r2SCAN predicts that Ba7Ti6O19 in C2/m has a shear modulus of 47 GPa and a Young's modulus of 124 GPa.
r2SCAN predicts that Ti3C2P in P6_3/mmc, no. 194 has a shear modulus of 147 GPa and a Young's modulus of 359 GPa.
r2SCAN predicts that Bi7Ni8CrY8 in F-43m, no. 216 has a shear modulus of 44 GPa and a Young's modulus of 113 GPa.
r2SCAN gives CdGaBO4 in I-4 a shear modulus of 51 GPa and a Young's modulus of 137 GPa.
r2SCAN gives Mn7ZnN2 in P4/mmm a shear modulus of 94 GPa and a Young's modulus of 229 GPa.
r2SCAN gives ZrSc8N6 in C2/m, no. 12 a shear modulus of 105 GPa and a Young's modulus of 255 GPa.
r2SCAN gives ZnNi6Cr in P4/mmm, no. 123 a shear modulus of 94 GPa and a Young's modulus of 243 GPa.
r2SCAN gives thiogallate-type cadmium aluminum sulfide a shear modulus of 23 GPa and a Young's modulus of 59 GPa.
r2SCAN gives Pt3CaP in P4/nmm, no. 129 a shear modulus of 62 GPa and a Young's modulus of 164 GPa.
r2SCAN predicts that ordered Hg0.5Zn0.5GeAs2 in I-4, no. 82 has a shear modulus of 37 GPa and a Young's modulus of 93 GPa.
r2SCAN+U predicts that Cr2Ga2NiMgO8 in C2, no. 5 has a shear modulus of 94 GPa and a Young's modulus of 246 GPa.
r2SCAN+rVV10 gives beta-mercury(II) sulfide in F-43m, no. 216 a shear modulus of 13 GPa and a Young's modulus of 36 GPa.
r2SCAN predicts that Co9Ge4B2 in I-42m, no. 121 has a shear modulus of 94 GPa and a Young's modulus of 245 GPa.
r2SCAN+rVV10 predicts that Bi16MnMg7Ca16 in P1, no. 1 has a shear modulus of 21 GPa and a Young's modulus of 52 GPa.
r2SCAN+U predicts that NaFeTe2O6 in Pbca, no. 61 has a shear modulus of 33 GPa and a Young's modulus of 81 GPa.
r2SCAN predicts that ordered PdSn0.0625Si0.9375 in Cm, no. 8 has a shear modulus of 59 GPa and a Young's modulus of 158 GPa.